crystal, system, theory, remark, result
"bare tetragonal SrTiO3(001), SrO-ended", "ordered monolayer of the alcohol C8H18O (R-OH → RO* + H*, R = octyl, H* on a surface anion)", optB88-vdW on rev-vdW-DF2 geometries, this kind of calculation missed its lab check, packing density with the lowest energy per molecule (out of 3.3 and 4.95) 3.30 molecules/nm²
clean wurtzite ZnO(10-10), "ordered monolayer of the carboxylic acid C8H8O2 (R-COOH → RCOO* + H*, R = benzyl, H* on a surface anion)", BEEF-vdW on rev-vdW-DF2 geometries, this kind of calculation missed its lab check, "packing density with the lowest energy per molecule (out of 2.39, 2.98 and 3.98) 2.39 molecules/nm²"
pristine Co(0001), "ordered monolayer of the thiol C18H38S (R-SH → RS* + ½ H2, R = octadecyl)", BEEF-vdW on rev-vdW-DF2 geometries, this kind of calculation missed its lab check, "packing density with the lowest energy per molecule (out of 3.81, 4.76 and 5.44) 5.44 molecules/nm²"
bare Ru(10-10), "ordered monolayer of the amine C6H7N (R-NH2 → RNH2*, R = phenyl)", rev-vdW-DF2, "this kind of calculation missed its lab check; at one density or more, a ring has leant over, and binds through its carbons", packing density with the lowest energy per molecule (out of 3.49 and 4.36) 3.49 molecules/nm²
bare rutile TiO2(110), "ordered monolayer of the carboxylic acid C8H8O2 (R-COOH → RCOO* + H*, R = benzyl, H* on a surface anion)", optB88-vdW on rev-vdW-DF2 geometries, "this kind of calculation missed its lab check; sensitive to the slab's thickness; at one density or more, not every molecule is bonded to the surface; at one density or more, protons moved, so the layer isn't quite the equation's product", "packing density with the lowest energy per molecule (out of 2.61, 3.49 and 5.23) 2.61 molecules/nm²"
adsorbate-free hexagonal-phase La2O3(0001), "ordered monolayer of the amine C4H11N (R-NH2 → RNH2*, R = butyl)", optB88-vdW on rev-vdW-DF2 geometries, this kind of calculation missed its lab check, "packing density with the lowest energy per molecule (out of 2.99, 3.74 and 4.99) 2.99 molecules/nm²"
bare Mo(110), "ordered monolayer of the phosphonic acid C7H9O3P (R-PO(OH)2 → RPO3H* + ½ H2, R = benzyl)", BEEF-vdW on rev-vdW-DF2 geometries, this kind of calculation missed its lab check, "packing density with the lowest energy per molecule (out of 3.58, 4.09 and 4.77) 4.09 molecules/nm²"
pristine Ag(111), "ordered monolayer of the carboxylic acid C7H5F9O2 (R-COOH → RCOO* + ½ H2, R = 1H,1H,2H,2H-perfluorohexyl)", BEEF-vdW on rev-vdW-DF2 geometries, this kind of calculation missed its lab check, "packing density with the lowest energy per molecule (out of 2.32, 2.78 and 3.47) 3.47 molecules/nm²"
bare (10-10) surface of GaN, "ordered monolayer of the amine C6H7N (R-NH2 → RNH2*, R = phenyl)", rev-vdW-DF2, "this kind of calculation missed its lab check; at one density or more, protons moved, so the layer isn't quite the equation's product", "packing density with the lowest energy per molecule (out of 2.43, 3.04 and 4.06) 3.04 molecules/nm²"
Si(110) with every atop Si site capped by one H atom, "ordered monolayer of the alkene C6H12 (Si-H* + R-CH=CH2 → Si-CH2CH2R*, R = butyl)", BEEF-vdW on rev-vdW-DF2 geometries, this kind of calculation missed its lab check, packing density with the lowest energy per molecule (out of 3.19 and 4.79) 4.79 molecules/nm²
bare Ta(110), "ordered monolayer of the carboxylic acid C13H23F3O2 (R-COOH → RCOO* + ½ H2, R = 12,12,12-trifluorododecyl)", rev-vdW-DF2, "this kind of calculation missed its lab check; at one density or more, a carboxylate has bent over, and binds through its carbon too", "packing density with the lowest energy per molecule (out of 3.26, 3.72 and 4.35) 3.26 molecules/nm²"
"bare θ-TaN(0001), ending in Ta", "ordered monolayer of the amine C8H19N (R-NH2 → RNH2*, R = octyl)", r²SCAN+rVV10 on rev-vdW-DF2 geometries, this kind of calculation missed its lab check, "packing density with the lowest energy per molecule (out of 3.84, 4.48 and 5.38) 3.84 molecules/nm²"